DFT results

When zinc metasilicate (ZnSiO$_{3}$) [C2/m] (uniaxially strained by -0.75% along [010]) is calculated with AM05 (remark: doubtful), the directionally averaged hole effective mass (harmonic mean) is 1.206 m₀. We ran DFT (PBE) on Li$_{2}$HfMoO$_{4}$ [P$\bar{6}$m2] and found that its cell volume per atom is 10.0 Å^3/atom. When Ta$_{4}$WC$_{5}$ [R$\bar{3}$m] is calculated with DFT (PBE), the N(E) within ~0.2 eV of E$_{F}$ is 0.348 states/eV per atom. We ran DFT (r2SCAN) on Ta$_{3}$CN$_{2}$ [C2/m] and found that its length of lattice vector a is 10.08 Å, its b is 4.374 Å, its c-axis lattice parameter is 6.298 Å, its mass per unit volume is 14.81 g/cm³, its mean distance to the closest neighbouring atom is 2.177 Å and its β angle of the conventional unit cell is 109.7 deg. When FeCoAl$_{2}$As$_{2}$ [R$\bar{3}$m] (+1% biaxial strain parallel to (11$\bar{2}$0)) is calculated with MACE-MPA-0 (machine-learned potential), the E$_{strain}$ is 1.092 meV/atom and the mean in-plane normal stress in the tension-positive convention is 1.132 GPa. When Fe$_{3}$NiB$_{4}$ [Pm] (+2.4% (010) biaxial strain, out-of-plane dimension fixed) is calculated with PET-OMat-S (machine-learned potential), the E$_{strain}$ is 15.24 meV/atom and the mean in-plane normal stress in the tension-positive convention is 12.06 GPa. When SbNbO$_{4}$ [Cmmm] is calculated with DFT (PBEsol), the length of lattice vector a is 7.026 Å, the b is 7.143 Å, the c-axis lattice parameter is 3.182 Å, the mass per unit volume is 5.795 g/cm³ and the mean distance to the closest neighbouring atom is 2.027 Å. As measured, SbNbO4 (stibiocolumbite, Pna21) has a density of 5.68 g/cm³ (calculated from unit cell, X-ray). When AgCu3Ni2Sn2 [Amm2] (at 16 GPa) is calculated with SCAN, the cell volume per atom is 12.9 Å^3/atom. When ordered Ta$_{1.5}$Nb$_{1.5}$Sn [R32] is calculated with MACE-MPA-0 (machine-learned potential), the Voigt–Reuss–Hill shear modulus is 63.97 GPa, the VRH Young's modulus is 168.8 GPa, the elastic stiffness c11 is 236.1 GPa, the elastic stiffness c12 is 108.7 GPa, the elastic stiffness c13 is 119.2 GPa and the elastic stiffness c33 is 232.0 GPa. We ran PBE0@PBE on SrAl$_{2}$HfO$_{6}$ [P4/mmm] (at a pressure of 3 GPa) and found that its computed E$_{g}$ (direct) is 5.336 eV. We ran PBE+D3(BJ) on CaMgCl4 [C2/m] (C2/m order with 50% unlike pairs) and found that its electron effective mass is 0.68 m₀. We ran GW (G0W0 from PBE) on Mg4TiN4 [P-43m] and found that its computed E$_{g}$ (direct) is 3.651 eV. When MoHfSe₃Te [P3m1] is calculated with rev-vdW-DF2, the formation energy is -0.72 eV/atom. When CoNi$_{3}$Ge$_{2}$Si$_{2}$ [Pm] is calculated with DFT (r2SCAN), the cell volume per atom is 12.5 Å^3/atom. When antifluorite Rb2S [Fm-3m] (at 3 GPa) is calculated with GW (G0W0 from LDA), the computed bandgap is 3.78 eV. When B2 cesium chloride (+0.75% biaxial strain parallel to (001)) is calculated with DFT (PBE), the static dielectric constant is 10.9. When unstrained CsCl (Pm-3m) is measured, the static permittivity is 7.2 (table mostly at 300 K). When wurtzite AlN [P63mc] (+0.75% biaxial strain in the (0001) plane) is calculated with HSE03, the computed E$_{g}$ (direct) is 5.130 eV. Experiment gives unstrained AlN (adamantine, P63mc) a band gap of 6.2 eV (300 K). When Sc$_{2}$Bi$_{2}$AsCl [P3m1] is calculated with r²SCAN+D3(BJ), the N(E) within ~0.4 eV of E$_{F}$ is 0.704 states/eV per atom. We ran PET-OMat-S (machine-learned potential) on Li3FeN2 [Ibam] (+2.4% uniaxial strain along [010]) and found that its cell volume per atom is 9.2 Å^3/atom. We ran DFT (PBEsol) on Cs2Ge2Br3I3 [Cm] (-2.4% biaxial strain in the (001) plane) (remark: doubtful) and found that its E$_{strain}$ is 6.080 meV/atom. We ran CHGNet 0.3.0+D3(BJ) (machine-learned potential) on CdZn$_{5}$O$_{6}$ [Cm] (-1.5% biaxial strain parallel to (010)) and found that its E$_{strain}$ is 2.309 meV/atom and its mean in-plane normal stress in the tension-positive convention is -1.928 GPa. When 1T-titanium disulfide is calculated with DFT-LDA, the minimum optical phonon frequency ω$_{min}$ at the Γ point (imaginary modes negative) is 194.2 1/cm. We ran DFT (PBEsol) on Ruddlesden-Popper Sr$_{2}$HfO$_{4}$ and found that its mass per unit volume is 6.612 g/cm³, its mean distance to the closest neighbouring atom is 2.149 Å, its length of lattice vector a is 4.070 Å and its c-axis lattice parameter is 12.67 Å. When Re$_{3}$Mn$_{3}$In$_{2}$C$_{2}$ [P4mm] is calculated with SevenNet-l3i5 (machine-learned potential) (remark: not the ground state), the formation energy is 0.25 eV/atom. We ran PET-OMAD-S (machine-learned potential) on AlB$_{12}$C$_{2}$ [R$\bar{3}$m] and found that its minimum optical phonon frequency ω$_{min}$ at the Γ point (imaginary modes negative) is -176.4 1/cm. We ran DFT (r2SCAN) on ordered Hf$_{0.75}$Ti$_{0.25}$B [Cmmm] (at a pressure of 3 GPa) and found that its cell volume per atom is 13.2 Å^3/atom. We ran PW91 on Nb$_{2}$CN [Pmmn] (uniaxially strained by +2% along [001]) and found that its N(E) within ~0.2 eV of E$_{F}$ is 0.422 states/eV per atom. When Cd$_{2}$PbO$_{4}$ [Pbam] is calculated with TPSS, the N(E) within ~0.4 eV of E$_{F}$ is 0.028 states/eV per atom. When InAl$_{2}$N$_{3}$ [Cmc2$_{1}$] (uniaxially strained by -1.5% along [001]) is calculated with r²SCAN+rVV10, the electron effective mass is 0.26 m₀. When CSi$_{9}$ [I$\bar{4}$m2] is calculated with vdW-DF-cx (remark: doubtful: it includes the strain energy of another functional's geometry), the formation energy is 0.16 eV/atom. When Ru$_{2}$CTe [Pmn2$_{1}$] (-0.8% biaxial strain parallel to (001)) is calculated with DFT (PBE), the largest Te–ligand distance in the first coordination shell is 3.052 Å and the lattice strain Δd/d$_{0}$ of the (001) planes is 1.068 %. When ordered AlP$_{0.5}$As$_{0.5}$ [R3m] is calculated with DFT-LDA, the electron effective mass is 0.32 m₀.